DFT results

crystal; space group; case; functional; result
TaMoC; No. 12; dilute limit of Cu doping; r²SCAN; "solution energy of Cu 1.91 eV; solution enthalpy ΔH_sol of Cu at the solid solubility limit 1.91 eV; ΔV per Cu atom -2.6 Å³; solution enthalpy difference (at saturation minus from the element) 0.00 eV"
Zn2VO3(AsO4); No. 147; nonmagnetic calculation; r²SCAN+rVV10; calculated Eg^dir 2.69 eV